First-principles data

Formula  System  Functional  Remark  Result
clean α-Al2O3(0001)  O atom (bonded to C and Si, and to Al of the surface) of intact adsorbed SiMe3(OMe), surface concentration Γ = 0.73 nm⁻²  r2SCAN+rVV10  at best metastable, as a reacted form is lower  bond length d(O-C) 1.46 angstrom; bond length d(O-Si) 1.73 angstrom; adsorbate–surface O–Al bond length 1.88 angstrom; vertical distance above the highest heavy atom of the adsorbate-free surface 2.2 angstrom
bare Si(100), with buckled dimers (p(2×2))  band of the antisymmetric C-H stretch of CH3 bonded to C (mixed with the antisymmetric C-H stretch of CH3 bonded to N; 8 modes per cell) at the reacting site after the step Hf(NEtMe)4 → Hf(NEtMe)3* + NEtMe*, 1.2 nm² cell  rev-vdW-DF2  not checked against measurements; the product may have lower forms  absolute IR intensity A per cell (E-field perpendicular to the surface) 28 km/mol
amorphous InGaZnO4 (cooled at 3 K/ps)  O atom (bonded to 1 Ga and 2 Zn; 2.85 Å from the defect) at an O vacancy (charge +2; the missing O was bonded to 3 In; nearest metals In at 2.2 Å, In at 2.3 Å, In at 2.4 Å, Zn at 2.8 Å and Ga at 3.4 Å)  HSE06 on r2SCAN geometries  such values missed their lab check; a learned potential made the glass; includes a lasting rearrangement of the glass  ¹⁷O C_Q 4.40 MHz
SiH3CH2CHCH2_ads → SiH2CH2CHCH2_ads + H_ads on silicon-terminated NiSi2(111)  -  harmonic transition-state theory on optB88-vdW//rev-vdW-DF2  the same calculation in rev-vdW-DF2 missed its lab check on barriers  log10 k_fwd (s⁻¹) at 200 °C 4.1; log10 k_fwd (s⁻¹) at 300 °C 5.5; log10 k_fwd (s⁻¹) at 400 °C 6.4; log10(k_rev/s⁻¹) at 300 °C, per site at unit coverages 0.7; base-10 logarithm of the reactive sticking coefficient at 300 °C -3.5